W5Re2 (C2/m) was studied in EAM (force field), where its minimum optical phonon frequency ω$_{min}$ at the Γ point (imaginary modes negative) equals 87.49 cm⁻¹.
Within PBEsol, CdZn3O4 (Cm) is found to have a minimum optical phonon frequency ω$_{min}$ at the Γ point (imaginary modes negative) of 57.66 cm⁻¹.
copper gallium aluminum oxide (Cu$_2$GaAlO$_4$) (P$\bar{3}$m1) was studied in SevenNet-l3i5 (machine-learned potential), where its minimum optical phonon frequency ω$_{min}$ at the Γ point (imaginary modes negative) equals 61.01 cm⁻¹.
TaNbAsP (Imm2) was studied in MACE-MPA-0 (machine-learned potential), where its minimum optical phonon frequency ω$_{min}$ at the Γ point (imaginary modes negative) equals 122.1 cm⁻¹.
tungsten molybdenum sulfide (WMo$_3$S$_8$) (Pm) was studied in SevenNet-l3i5+D3(BJ) (machine-learned potential), where its minimum optical phonon frequency ω$_{min}$ at the Γ point (imaginary modes negative) equals 68.46 cm⁻¹.
Zr$_5$CN$_4$ (I4/mmm) was studied in PBE, where its minimum optical phonon frequency ω$_{min}$ at the Γ point (imaginary modes negative) equals 118.3 cm⁻¹.
Zn$_5$Se$_4$Te (R3m) was studied in Stillinger-Weber (force field), where its minimum optical phonon frequency ω$_{min}$ at the Γ point (imaginary modes negative) equals 39.85 cm⁻¹.
Within MACE-MPA-0 (machine-learned potential), the Co-Pd-Ni compound CoPd$_2$Ni$_3$ (Amm2) is found to have a minimum optical phonon frequency ω$_{min}$ at the Γ point (imaginary modes negative) of 120.8 cm⁻¹.
Within PET-MAD-S 1.6 (machine-learned potential), GaAlNP (P3m1) is found to have a minimum optical phonon frequency ω$_{min}$ at the Γ point (imaginary modes negative) of 122.5 cm⁻¹.
Within PBEsol, zinc silicate (Pbam) is found to have a minimum optical phonon frequency ω$_{min}$ at the Γ point (imaginary modes negative) of 77.09 cm⁻¹.
Be$_3$ZnS$_2$Se$_2$ (R3m) was studied in PBEsol, where its minimum optical phonon frequency ω$_{min}$ at the Γ point (imaginary modes negative) equals 59.54 cm⁻¹.
cadmium zinc chloride (CdZnCl$_4$) (C2/m) was studied in MACE-MPA-0+D3(BJ) (machine-learned potential), where its minimum optical phonon frequency ω$_{min}$ at the Γ point (imaginary modes negative) equals 39.51 cm⁻¹.
Ge3Si2C (Imm2) was studied in PET-MAD-S 1.6 (machine-learned potential), where its minimum optical phonon frequency ω$_{min}$ at the Γ point (imaginary modes negative) equals 96.58 cm⁻¹.
SnSb$_2$Se$_2$Te$_2$ (R3m) was studied in SevenNet-l3i5+D3(BJ) (machine-learned potential), where its minimum optical phonon frequency ω$_{min}$ at the Γ point (imaginary modes negative) equals 39.08 cm⁻¹.
Zn5S2Se2Te (R3m) was studied in Stillinger-Weber (force field), where its minimum optical phonon frequency ω$_{min}$ at the Γ point (imaginary modes negative) equals 42.89 cm⁻¹.
Within MACE-MPA-0 (machine-learned potential), IrCo2 (P-3m1) is found to have a minimum optical phonon frequency ω$_{min}$ at the Γ point (imaginary modes negative) of 96.15 cm⁻¹.
sodium lithium cobalt oxide (Na$_2$LiCo$_3$O$_6$) (C2/m) was studied in PET-OMAD-S (machine-learned potential), where its minimum optical phonon frequency ω$_{min}$ at the Γ point (imaginary modes negative) equals 150.5 cm⁻¹.
Within PBEsol, tantalum niobium nitride (TaNbN$_2$) (P$\bar{6}$m2) is found to have a minimum optical phonon frequency ω$_{min}$ at the Γ point (imaginary modes negative) of 150.2 cm⁻¹.
the Cu-Al compound Cu$_5$Al (P2/m) was studied in EAM (force field), where its minimum optical phonon frequency ω$_{min}$ at the Γ point (imaginary modes negative) equals 93.91 cm⁻¹.
BiSbSeTe$_2$ (R3m) was studied in PET-OMAD-S+D3(BJ) (machine-learned potential), where its minimum optical phonon frequency ω$_{min}$ at the Γ point (imaginary modes negative) equals 57.80 cm⁻¹.
the Co-Ag-Al compound CoAgAl$_4$ (R$\bar{3}$m) was studied in SevenNet-l3i5 (machine-learned potential), where its minimum optical phonon frequency ω$_{min}$ at the Γ point (imaginary modes negative) equals 80.80 cm⁻¹.
Within PET-OMAD-S (machine-learned potential), HfZrTiN3 (Imm2) is found to have a minimum optical phonon frequency ω$_{min}$ at the Γ point (imaginary modes negative) of 151.9 cm⁻¹.
Within PBE, magnesium cadmium zinc oxide (MgCdZn$_2$O$_4$) (Cm) is found to have a minimum optical phonon frequency ω$_{min}$ at the Γ point (imaginary modes negative) of 67.84 cm⁻¹.
hafnium tungsten oxide (HfWO$_4$) (Cmmm) was studied in PBE, where its minimum optical phonon frequency ω$_{min}$ at the Γ point (imaginary modes negative) equals -127.3 cm⁻¹.
Within PET-OMat-S (machine-learned potential), barium manganese oxide (Ba$_2$MnO$_3$) (C2/c) (remark: not the ground state) is found to have a minimum optical phonon frequency ω$_{min}$ at the Γ point (imaginary modes negative) of 49.51 cm⁻¹.
Within PET-MAD-S 1.6+D3(BJ) (machine-learned potential), indium gallium selenide (InGaSe$_2$) (R3m) is found to have a minimum optical phonon frequency ω$_{min}$ at the Γ point (imaginary modes negative) of 45.50 cm⁻¹.
Ge$_2$SiC$_3$ (Cm) was studied in PBE, where its minimum optical phonon frequency ω$_{min}$ at the Γ point (imaginary modes negative) equals 167.8 cm⁻¹.
Within PET-MAD-S 1.6 (machine-learned potential), the Au-Ag-In compound Au$_3$AgIn (P3m1) is found to have a minimum optical phonon frequency ω$_{min}$ at the Γ point (imaginary modes negative) of 45.35 cm⁻¹.
Within EAM (force field), the Ni-Ag compound Ni$_5$Ag$_2$ (C2/m) is found to have a minimum optical phonon frequency ω$_{min}$ at the Γ point (imaginary modes negative) of 75.01 cm⁻¹.
Within PET-OMAD-S (machine-learned potential), In3Ga2P4As (R3m) is found to have a minimum optical phonon frequency ω$_{min}$ at the Γ point (imaginary modes negative) of 36.00 cm⁻¹.
Within EAM (force field), the Fe-Pt-Ni compound FePt$_2$Ni$_2$ (R$\bar{3}$m) is found to have a minimum optical phonon frequency ω$_{min}$ at the Γ point (imaginary modes negative) of 56.31 cm⁻¹.
Within LDA, titanium tin selenide (TiSnSe$_4$) (P2/m) is found to have a minimum optical phonon frequency ω$_{min}$ at the Γ point (imaginary modes negative) of 50.96 cm⁻¹.